When the (010) face of ordered ZnS0.25Se0.75 (space group Cm) (t_film = 9.8 Å) is calculated with BEEF-vdW (remark: doubtful: it includes the strain energy of another functional's geometry), the surface energy per unit area is 0.39 J/m^2.
When Pd6CuBi (space group P4/mmm) is calculated with rev-vdW-DF2, the electronic density of states near the Fermi level (within about 0.4 eV) is 0.925 states/eV per atom.
We ran PBEsol on HfNbN2 (space group Pbcm) and found that its wavenumber of the lowest-lying optical phonon at the Brillouin zone centre (negative if imaginary) is 139.8 cm^-1.
We ran TASK on the (010) surface of LuHOSe (space group P21/m) (3.9 Å film) and found that its CBM depth below vacuum is 0.85 eV.
When the (110) surface of NbMnCoGa (space group F-43m) (6.2 Å film) is calculated with PBEsol, the mean nearest-neighbour (NN) spacing is 2.470 Å, the slab thickness between the outermost nuclei is 4.373 Å and the shortest interatomic distance d_min is 2.404 Å.
We ran HISS on the (100) face of ScZr7 (space group Immm) (t_film = 7.8 Å) and found that its electronic density of states near the Fermi level (within about 0.2 eV) is 0.795 states/eV per atom.
We ran r2SCAN on the (010) face of CaCuBi (space group Pnma) (t_film = 11.5 Å) and found that its theoretical energy band gap is 0.18 eV.
When substitutional sulfur on the fluorine site (SF) in TlMnAlF6 (space group P312) (site fraction 1/18) is calculated with HSE06, the lattice parameter a is 5.367 Å, the unit-cell parameter c is 6.234 Å, the mean dopant–nearest-neighbour distance is 2.236 Å and the relative change in volume per atom is 2.452 %.
We ran HSE06 on the (010) face of HfAu5 (space group Cmmm) (t_film = 6.0 Å) and found that its vacuum work function is 4.97 eV.
We ran r2SCAN+D3(BJ) on a sheet of MgSb2F8 (space group C2/m) (1 layer) and found that its theoretical energy band gap is 6.00 eV.
When LaIrRhSb2 (space group P4/nmm) is calculated with PBEsol, the electronic density of states near the Fermi level (within about 0.2 eV) is 0.756 states/eV per atom.
When the (010) surface of Ga2SeTe2 (space group Cc) (14.0 Å film) is calculated with PET-MAD-S 1.6 (machine-learned potential), the surface energy per unit area is 0.50 J/m^2.